DFT results

Task: estimate the r2SCAN+rVV10 result for Na4CuSc2In3ZrS12 in C2/m, No. 12.
Answer: net spin moment 0.00 Bohr magnetons per atom

Q: What does r2SCAN+rVV10 give for ordered In0.875Al0.125As in P21212, No. 18?
A: The net spin moment is 0.00 Bohr magnetons per atom.

Task: estimate the r²SCAN result for Li29MgZnO(CN2)15(NH2) in Cm, No. 8.
Answer: net spin moment 0.00 Bohr magnetons per atom

Q: What does r²SCAN give for Hf8Ge4Si6SbTe in Amm2, No. 38?
A: The net spin moment is 0.00 Bohr magnetons per atom.

Q: What does r²SCAN give for Na2PtAl2 in R-3m, No. 166?
A: The net spin moment is 0.00 Bohr magnetons per atom.

Q: What does r2SCAN+D4 give for β-GeSe2 in P21/c?
A: The net spin moment is 0.00 Bohr magnetons per atom.

Q: What does r²SCAN give for Sc4HfN5 in Immm, No. 71?
A: The net spin moment is 0.00 Bohr magnetons per atom.

Q: What does r²SCAN give for La3Cu2Sb4 in I-42d, No. 122?
A: The net spin moment is 0.00 Bohr magnetons per atom.

Task: estimate the r2SCAN+rVV10 result for B3ON2F in P212121.
Answer: net spin moment 0.00 Bohr magnetons per atom

Task: estimate the OFR2 result for Pt8AlGe7 in Pm, No. 6.
Answer: net spin moment 0.00 Bohr magnetons per atom

Task: estimate the r²SCAN result for Pd9Au2Hg2InSb2 in P4mm, No. 99.
Answer: net spin moment 0.00 Bohr magnetons per atom

Task: estimate the r²SCAN result for Mn8CoNiPt6 in Fmm2, No. 42.
Answer: net spin moment 0.04 Bohr magnetons per atom